Calculated properties

When MgHg3S4 (No. 160) (under uniaxial strain of -1% in the [1-100] direction) is calculated with DFT-HSE06, the mean lateral strain ε_lat is 0.356 %.
When AlSI (No. 11) is calculated with rev-vdW-DF2, the arithmetic mean of the Voigt and Reuss shear moduli is 9.91 GPa, the modulus of elasticity (Hill average) is 24.33 GPa and the VRH Poisson's ratio is 0.227.